Calculated properties

## C1 S2 Ti2 [No. 139], +2.25% shear strain between [110] and [001]
r2SCAN+rVV10 results
average nearest-neighbor distance ⟨d$_{NN}$⟩: 2.230 Å
minimum first-shell coordination distance d$_{min}$ of S: 2.536 Å
d$_{max}$ from S to its first coordination shell: 2.543 Å

## cattierite (CoS$_2$)
DFT-PBEsol results
remark: doubtful
average nearest-neighbor distance ⟨d$_{NN}$⟩: 2.206 Å

## ordered CuCrP$_{0.5}$As$_{0.5}$ [No. 99], +5.4% shear strain between [110] and [001]
DFT-PBEsol results
average nearest-neighbor distance ⟨d$_{NN}$⟩: 2.367 Å
minimum first-shell coordination distance d$_{min}$ of Cu: 2.391 Å
d$_{max}$ from Cu to its first coordination shell: 3.007 Å

## Ge2 Sc2 Te5 [No. 164], -3.6% uniaxial strain along [0001], other dimensions held
rev-vdW-DF2 results
average nearest-neighbor distance ⟨d$_{NN}$⟩: 2.896 Å
minimum first-shell coordination distance d$_{min}$ of Ge: 2.936 Å
d$_{max}$ from Ge to its first coordination shell: 2.967 Å

## Nb1 O4 Zr1 [No. 115], -1.5% biaxial strain in the (110) plane, other dimensions held
DFT-PBE results
average nearest-neighbor distance ⟨d$_{NN}$⟩: 2.057 Å
minimum first-shell coordination distance d$_{min}$ of O: 2.043 Å
d$_{max}$ from O to its first coordination shell: 2.072 Å

## Mo2 S4 Se1 Te1 W1, 2D sheet, -3% biaxial strain in its plane
DFT-PBEsol results
average nearest-neighbor distance ⟨d$_{NN}$⟩: 2.420 Å
z$_{max}$ − z$_{min}$ of the atomic positions: 3.783 Å
minimum first-shell coordination distance d$_{min}$ of Mo: 2.360 Å
d$_{max}$ from Mo to its first coordination shell: 2.694 Å

## Au1 Bi8 Pd1 [No. 21], -3% biaxial strain in the (100) plane, other dimensions held
DFT-r2SCAN results
average nearest-neighbor distance ⟨d$_{NN}$⟩: 2.909 Å
minimum first-shell coordination distance d$_{min}$ of Au: 2.960 Å
d$_{max}$ from Au to its first coordination shell: 3.027 Å

## Pb3 S2 Se1 [No. 71], +1.5% uniaxial strain along [100], other dimensions held
DFT-PBEsol results
average nearest-neighbor distance ⟨d$_{NN}$⟩: 2.974 Å
minimum first-shell coordination distance d$_{min}$ of Pb: 2.966 Å
d$_{max}$ from Pb to its first coordination shell: 3.061 Å